Simulation summary

crystal & symmetry & system & theory & remark & result \\
\hline
(110) surface of CuCl & - & reaction Cu* + Cl* + Htfac(g) → Cu(tfac)* + HCl(g) (tfac = trifluoroacetylacetonate) at a top Cu atom (originally bonded to 3 Cl), surface unit cell of 1.60 nm² & rev-vdW-DF2//r²SCAN+rVV10 & not checked against measurements; the whole slab distorted, so it may not be the real surface & energy change on ligand uptake 0.71 eV \\
baddeleyite (zirconia) & - & point defect Mn_Zr, charge -1, spin 2, about C1 symmetry, nucleus: O with 3 Zr at 2.09 to 2.19 Å and 1 Mn at 2.28 Å, 2.28 Å from the atom with the most spin & r²SCAN on HSE06 geometries & - & eQV_zz/h at the ¹⁷O nucleus -1.06 MHz; integrated spin magnetization in the atom's Voronoi volume 0.050 electrons \\
trimolybdenum silicide (Mo₃Si) & Pm3̄n, cubic & Cr₃Si-type phase, under pure shear stress on (011) along [100] & GGA-PBEsol & - & true (Cauchy) shear stress when sheared by 1.4% 1.63 GPa; true (Cauchy) shear stress when sheared by 3.5% 4.07 GPa; true (Cauchy) shear stress when sheared by 7% 8.12 GPa; true (Cauchy) shear stress when sheared by 10.5% 12.0 GPa; true (Cauchy) shear stress when sheared by 14% 15.6 GPa; true (Cauchy) shear stress when sheared by 17.5% 18.6 GPa \\
alpha-quartz SiO2 & P3221 & Mg on Si's site next to a vacancy of O, net spin 0 μB at charge +2 and 1 μB at charge +1, in a metastable form at charge +1 & HSE & it has rearranged away from the named sites; an unsure charge correction & (+2/+1) thermodynamic transition level above the valence band edge 1.82 eV; (+2/+1) thermodynamic transition level below the conduction band edge 6.00 eV \\
the aqueous cleavage of the Si-O bond of Si(OSiH3)2F-OSiH3 (a cluster model of SiO2) by HF with H3O⁺ & - & 3 further explicit waters, etchant at 1 mol/L, its parts already together, associative path & LC-ωPBE-D3(BJ)/SMD//B3LYP-D4 & this method missed its lab check; in ωB97M-V/SMD it lies below a neighboring minimum, so is no barrier from that side & relative Gibbs energy of TS2 (hydrogen transfer, 25 °C, separated reactants as zero) 56.6 kJ mol⁻¹ \\
CH₂CHCH(a) → C₂H₂(a) + CH₂(a), CoSi₂(110), Co/Si termination & - & - & RPBE//rev-vdW-DF2 & not checked against measurements & reaction energy with each species adsorbed separately 0.04 eV \\
HfO₂/SiO₂/Si(001) & - & Si atom (bonded to 1 F at 1.60 Å, 1 O at 1.62 Å and 2 Si at 2.33 to 2.34 Å; bonded to the added F; 0.5 Å into the Si from the Si/SiO2 interface at the channel's lower face) at a Si dangling bond (backed by two Si and one O) with added F (charge 0; 0.1 Å into the amorphous SiO2 from the Si/SiO2 interface at the channel's lower face) in a stack & HSE06 ΔSCF & atoms' shifts narrowly missed their lab check; one small model of the interface; the frozen core made Si's shifts 12% too large in test molecules & Si 2p binding energy shift with respect to the average in the interior of defect-free silicon 1.92 eV \\
the reaction AlH(CH3)2* → Al(CH3)2* + H* on Al/Ir-terminated IrAl(110) precovered with 9.8 F per nm² & - & 1.02 nm² cell & RPBE//rev-vdW-DF2 & the surface itself rearranges; an adsorbed state may be short-lived; the layer has a lower arrangement that the search missed; the saddle has no imaginary mode on a rigid slab; the layer rearranges into a higher form than its reference, and a lower one may exist; the search may have missed a lower arrangement of the layer; may include a further rebuilding of the surface & reverse activation barrier from the separately adsorbed products 0.70 eV \\
Ca/Ge co-doped rocksalt AlN with 4.17% Ca and 4.17% Ge on the cation sites & - & zero pressure, one Al₄₄Ca₂Ge₂N₄₈ SQS & r²SCAN+rVV10 & - & ECN(Al) 5.9; average bond length of Al 2.029 Å; ECN(Ge) 6.0; average bond length of Ge 2.020 Å; ECN(Ca) 6.0; average bond length of Ca 2.213 Å \\
O vacancy with added N near the amorphous Al₂O₃/amorphous In₃GaZn₂O₈ interface & - & 0.4 Å into the a-Al₂O₃ from interface 2 & HSE & one site in one model & spin-only total magnetic moment of the supercell, charge state +5 0.00 Bohr magnetons; N–O bond length, the shortest bond of the N atom, in charge state +5 1.203 Å; IAO charge of the N atom, charge state +5 0.39 e \\
pristine anatase TiO₂(001) & - & etch step *Ti + *OH + HCl(g) → *Ti-Cl + H2O(g) (HCl turning OH into H2O; once the site has reacted with 1 HCl), surface unit cell of 1.28 nm² & r²SCAN+rVV10 & not checked against measurements; a higher saddle may lie on the way; a lower path may exist; a spin crossing wasn't calculated; other bonds change too; the path doesn't form the gaseous product; the saddle covers only a later part of the step; the saddle covers only part of the step; the surface is metastable, as it has a lower form & E_TS − E_products(ads) 1.89 eV \\
an O vacancy near the interface of SiO2 on the polar faces of 4H-SiC (model 3) & - & 0.8 Å into the amorphous SiO2 from interface 1, the Si face, (0001), of 4H-SiC against SiO2, at a site bonded to 2 Si & HISS & one site in one model; the same calculation in HSE06 missed its lab check & +2/0 trap level above the valence band edge of 4H-SiC 0.03 eV \\
aluminum antimonide (AlSb) & F4̄3m, cubic & point defect Arᵢ & HSE & a lower state may be missing; this method missed its lab check & only stable charge state q 0.00 e \\
beta-gallium oxide & C2/m, monoclinic & Ca_Ga-V_O, charge +2, spin 1/2, on the Ga site with 4 O at a mean 1.84 Å and the O site with 3 Ga at a mean 1.91 Å, about C1 symmetry, nucleus: O with 3 Ga at 1.85 to 1.99 Å, 2.58 Å from the atom with the most spin & r²SCAN on HSE06 geometries & in a test radical the isotropic part was over 25% off the all-electron value & ¹⁷O A_iso -32.4 MHz; anisotropic part b of the ¹⁷O hyperfine interaction (A∥ = a_iso + 2b) -25.7 MHz \\
tetragonal strontium titanate & - & vanadium-on-titanium substitution, spin state with total moment 0 μB for defect charge +1 and 1 μB for defect charge 0 & HSE06 + one-dimensional multiphonon theory & the carrier changes its orbital on the way; depends on the cell's size; may include a distortion of the host itself; such values missed their lab check badly, and real capture can be far faster & hole trapping cross-section at 300 K, direct multiphonon mechanism, trap charge 0 before capture 4.9e-18 cm²; hole trapping cross-section at 150 K, direct multiphonon mechanism, trap charge 0 before capture 2.9e-18 cm²; hole trapping cross-section at 450 K, direct multiphonon mechanism, trap charge 0 before capture 9e-18 cm²; nonradiative hole capture coefficient at 300 K, direct multiphonon emission, for a centre initially in charge state 0 3.2e-11 cm³/s; thermal activation energy of σ_p near 300 K, hole capture by the defect in charge state 0 0.03 eV \\
reaction Al(CH3)(Cp)* → Al(Cp)* + CH3* on Al/Cu-terminated θ-CuAl2(101) & - & - & rev-vdW-DF2 & this method puts whole depositions too far uphill & reaction energy with each species adsorbed separately -0.11 eV \\
4H-silicon carbide & - & point defect Er_Si, 4H stacking, cubic-like k site of Si, charge +1, 2 unpaired electrons, free-carrier–phonon scattering omitted, defect density 1×10²⁰ cm⁻³, at 300 K, within the RTA & PBEsol (partly with r²SCAN force constants) + T-matrix and Boltzmann transport & the same calculation in r2SCAN missed its lab check on dopants that give free carriers; the defect's scattering is probably a little low; leaves out scattering by the defect's spin or reorientation; rough, as its electronic state depends on the k-points; sensitive to a small gap between the defect's levels & frequency below which phonons carry 50% of the heat 5.5 THz; phonon MFP at 50% thermal conductivity accumulation 110 nm \\
V_O–H complex with a single H in low-density a-InGaZnO₄ (density 5.53 g/cm³) & - & mean of the values at the individual sites & r²SCAN + transition-state theory & a learned potential made the glass; not checked against measurements & lg(k/s⁻¹) for the lowest-barrier H jump from metal to metal at 100 °C in charge state +1 -4.2; lg(k/s⁻¹) for the lowest-barrier H jump from metal to metal at 250 °C in charge state +1 0.8 \\
reaction Al(N(CH3)2)3* → Al(N(CH3)2)2* + N(CH3)2* on Al/Ni-terminated NiAl(110) precovered with 2.4 dmap per nm² & - & 1.64 nm² cell, dmap: 1-dimethylamino-2-propoxide & harmonic transition-state theory on optB88-vdW//rev-vdW-DF2 & the same calculation in rev-vdW-DF2 missed its lab check on clean surfaces' barriers; the surface itself rearranges; the layer rearranges into a higher form than its reference, and a lower one may exist; the layer has a lower arrangement that the search missed; may be too fast, as any rise to the separated fragments isn't counted & base-10 logarithm of the forward reaction rate constant in s⁻¹ at 200 °C 4.9; base-10 logarithm of the forward reaction rate constant in s⁻¹ at 300 °C 6.4; base-10 logarithm of the forward reaction rate constant in s⁻¹ at 400 °C 7.5 \\
BN & F-43m & Ge migration by the interstitial mechanism, path: the lowest for long-range travel, charge +2 & HSE & a rival form or path lies close; not checked against measurements & lowest principal component of the activation elastic dipole tensor, transition state minus the orientation average of the ground state (positive if the crystal expands) -30.1 eV; ΔP_2 (ΔP_1 ≤ ΔP_2 ≤ ΔP_3), principal values of the saddle-point elastic dipole minus the orientation-averaged ground-state dipole, positive = expansive -5.6 eV; ΔP_max, largest principal elastic dipole of the transition state after subtracting the orientation-averaged ground-state dipole (positive for dilatation of the crystal) 36.6 eV \\
(100) surface of HfF₄ & - & top Hf atom (originally bonded to 6 F) carrying 2 NH2 (the surface has 2 F fewer), surface unit cell of 1.52 nm² & r²SCAN+rVV10 & - & net Bader charge on the Hf atom 2.76 e; combined Bader charge of the ligands -1.09 e; Hf atom outward displacement 0.03 Å; shortest Hf–surface bond length 2.02 Å; number of bonds anchoring the hafnium atom to the surface that remain 4 \\
amorphous In-Ga oxide (In:Ga = 1:5) & - & O atom (bonded to 1 In and 2 Ga; 3.94 Å from the defect) at an O vacancy holding one H (charge +1; as H on metal; the missing O was bonded to 1 In and 2 Ga; nearest metals Ga at 1.7 Å, In at 2.1 Å, Ga at 2.3 Å, Ga at 3.2 Å and Ga at 3.4 Å) & HSE06 on r²SCAN geometries & such values missed their lab check; a learned potential made the glass; the sign means little, as η is near 1 & ¹⁷O NMR quadrupolar coupling parameter C_Q -5.05 MHz \\
ordered Mg₀.₇₅Cd₀.₂₅Te & P4̄3m, cubic & point defect Sn_Te, ordered phase of the alloy & HSE & - & r_min(Sn–Te), charge state q = +4 2.94 Å; magnitude of the Sn displacement from its lattice site for defect charge +4 2.16 Å; r_min(Sn–Cd), charge state q = +2 2.83 Å; magnitude of the Sn displacement from its lattice site for defect charge +2 2.01 Å; r_min(Sn–Mg), charge state q = -2 2.67 Å; magnitude of the Sn displacement from its lattice site for defect charge -2 0.27 Å \\
corundum (alumina) & - & point defect Wᵢ, charge +2, spin 1, about S6 symmetry, nucleus: O with 4 Al at 1.86 to 2.00 Å, 3.3 Å from the atom with the most spin, mean of 6 alike & HSE & - & ¹⁷O A_iso 0.45 MHz; anisotropic part b of the ¹⁷O hyperfine interaction (A∥ = a_iso + 2b) -0.22 MHz; eQV_zz/h at the ¹⁷O nucleus 2.33 MHz; η_Q 0.24; integrated spin magnetization in the atom's Voronoi volume 0.002 electrons \\
an O vacancy near the interface of SiO2 on Si(001) (model 3) & - & 0.3 Å into the Si from interface 1 & HSE & one site in one model; shallow levels aren't counted & stable defect charge state q from VBM to CBM of Si 0.00 e \\
amorphous Ga-Zn mixed oxide with a molar Ga-to-Zn ratio of 1:2 & - & Ga atom (bonded to 4 O at 1.82 to 1.87 Å), melt-quench model no. 3, without defects & r²SCAN & such values missed their lab check; a learned potential made the glass; the sign means little, as η is near 1 & ⁷¹Ga quadrupolar coupling constant C_Q -17.6 MHz; asymmetry parameter η of the electric field gradient tensor 0.97 \\
amorphous Al₂O₃ sandwiched between W(110) electrodes with 6.2 additional O atoms/nm² & - & W atom (bonded to 1 O at 2.24 Å and 10 W at 2.65 to 3.28 Å; bonded to the added W; in the electrode's outer plane) at W on Al's site (2.4 Å into the amorphous Al2O3 from the electrode's outer plane) in a stack & PBEsol ΔSCF on r²SCAN geometries & atoms' shifts narrowly missed their lab check; one small model of the interface; the stack has a lower, rebuilt form; includes a wider rearrangement of the stack & W 4f7/2 core-electron binding energy (CEBE) from the Fermi level, with one-line calibration to experiment 31.21 eV; W 4f core-level shift relative to the mean binding energy inside the defect-free electrode 0.05 eV; W 4f ΔBE (initial-state part, ref. mean BE inside the electrode without the defect) 0.16 eV; screening contribution to the W 4f binding-energy shift, referenced to the average inside the electrode of the defect-free stack -0.11 eV \\
hexagonal La2O3 & P-3m1 & Mn on La's site, charge 0, spin 2, about C1 symmetry, nucleus: La with 7 O at 2.35 to 2.73 Å, 3.38 Å from the atom with the most spin, mean of 2 alike & HSE & hardly checked against measurements for such a metal; the isotropic part lacks core polarization & isotropic HFCC for lanthanum-139 4.07 MHz; anisotropic ¹³⁹La hyperfine coupling constant b (A∥ = a + 2b) 0.52 MHz \\
dititanium nitride (Ti₂N) & P4₂/mnm, tetragonal & point defect Ca_Ti & optB86b-vdW on r²SCAN geometries & not checked against measurements & solution energy of Ca relative to bulk Ca and bulk Ti 2.85 eV \\
solid Pb(C14H23)2 (C14H23 has SMILES CC(C)c1cc(C(C)C)c(C(C)C)[cH-]1) & - & molecular crystal, space group P1̄, Z = 1 in the primitive cell & r²SCAN-D4//rev-vdW-DF2 & the same calculation in rev-vdW-DF2 missed its lab check on differences between like compounds & vibrationless sublimation energy Δ_subE at 0 K 134.4 kJ mol⁻¹; subl. enthalpy (298 K) 131.0 kJ mol⁻¹; D4 dispersion contribution to the static sublimation energy 97.7 kJ mol⁻¹ \\
β-Si3N4(0001) with 6.0 NH2 and 6.0 NH per nm², after adding 5.3 HCl per nm² & - & one impact of a neutral 25 eV Ar atom, incident along the normal, on a line that passes 1.56 Å from Cl 2.5 Å above the top and 0.60 Å from H 0.7 Å above the top, slab at 0 K, depths below the host's highest atom, negative above it & r²SCAN molecular dynamics & one trajectory, not a mean & ΔE_pot at 426.2 fs 8.41 eV; ΔE_pot at 467.1 fs 8.90 eV; ΔE_pot at 507.8 fs 8.36 eV \\
bare (100)-oriented TiN surface & - & ordered monolayer of the sulfonic acid C10H5F17O3S (R-SO3H → RSO3* + ½ H2, R = 1H,1H,2H,2H-perfluorodecyl), surface density 2.8 molecules per nm², 1 in each cell & BEEF-vdW on rev-vdW-DF2 geometries & not checked against measurements & reaction energy per molecule relative to the uncoated surface and gas-phase molecules (negative = favorable) -3.39 eV; bare-substrate work function 3.15 eV \\